compound	symmetry	theory	result
Ba<sub>2</sub>OF<sub>2</sub>	Ibam, No. 72	r2SCAN shifted to the HSE06 gap	refractive index at long wavelengths 1.66; electronic permittivity 2.77; refractive index at 589 nm 1.69; birefringence at long wavelengths 0.027; birefringence at 589 nm 0.030; Abbe number 41
Fe<sub>2</sub>PdBr<sub>6</sub>Cl<sub>2</sub>	P-3, No. 147	r2SCAN+U+rVV10 shifted to the HSE06 gap	refractive index at long wavelengths 2.21; electronic permittivity 4.90; refractive index at 589 nm 2.65; birefringence at long wavelengths 0.032; birefringence at 589 nm 0.163; onset of direct absorption at 1 per μm 2.34 eV
Na3GaP2	Ibam	r2SCAN shifted to the HSE06 gap	refractive index at long wavelengths 2.63; electronic permittivity 6.91; refractive index at 589 nm 3.23; birefringence at long wavelengths 0.171; birefringence at 589 nm 0.189; onset of direct absorption at 1 per μm 2.07 eV
AlMo4Te4Se4	F-43m	r2SCAN shifted to the HSE06 gap	refractive index at long wavelengths 3.44; electronic permittivity 11.8; refractive index at 589 nm 3.78; onset of direct absorption at 1 per μm 1.05 eV; calculated onset above band gap 0.18 eV; onset of direct absorption at 10 per μm 1.84 eV
RbLiReCl<sub>6</sub>	P-31c, No. 163	r2SCAN+rVV10 shifted to the HSE06 gap	refractive index at long wavelengths 1.77; electronic permittivity 3.12; refractive index at 589 nm 1.81; birefringence at long wavelengths 0.013; birefringence at 589 nm 0.022; Abbe number 22
Ac(OH)<sub>2</sub>I	P2<sub>1</sub>/m, No. 11	r2SCAN shifted to the HSE06 gap + spin-orbit coupling	refractive index at long wavelengths 1.97; electronic permittivity 3.89; refractive index at 589 nm 2.02; birefringence at long wavelengths 0.047; birefringence at 589 nm 0.048; Abbe number 31
La<sub>2</sub>MnO<sub>5</sub>	P2<sub>1</sub>/c, No. 14	r2SCAN+U shifted to the HSE06 gap	refractive index at long wavelengths 2.33; electronic permittivity 5.44; refractive index at 589 nm 2.45; birefringence at long wavelengths 0.047; birefringence at 589 nm 0.072; Abbe number 13
Sr(VO)2(PO4)2	Fdd2	r2SCAN+U shifted to the HSE06 gap	refractive index at long wavelengths 1.88; electronic permittivity 3.54; refractive index at 589 nm 1.92; birefringence at long wavelengths 0.158; birefringence at 589 nm 0.175; Abbe number 30
BaPbBr<sub>4</sub>	P4/mmm, No. 123	r2SCAN+rVV10 shifted to the HSE06 gap	refractive index at long wavelengths 2.03; electronic permittivity 4.11; refractive index at 589 nm 2.10; birefringence at long wavelengths 0.009; birefringence at 589 nm 0.013; Abbe number 19
CsCuPS3	P21/c	r2SCAN+rVV10 shifted to the HSE06 gap	refractive index at long wavelengths 2.18; electronic permittivity 4.74; refractive index at 589 nm 2.27; birefringence at long wavelengths 0.214; birefringence at 589 nm 0.250; Abbe number 18
Rb<sub>3</sub>Er<sub>3</sub>PaS<sub>8</sub>	R-3m, No. 166	r2SCAN+rVV10 shifted to the HSE06 gap	refractive index at long wavelengths 2.09; electronic permittivity 4.35; refractive index at 589 nm 2.22; birefringence at long wavelengths 0.121; birefringence at 589 nm 0.225; onset of direct absorption at 1 per μm 2.09 eV
CuPtGaO4	Imma	r2SCAN shifted to the HSE06 gap	refractive index at long wavelengths 2.78; electronic permittivity 7.74; refractive index at 589 nm 3.91; birefringence at long wavelengths 0.160; birefringence at 589 nm 0.480; onset of direct absorption at 1 per μm 1.80 eV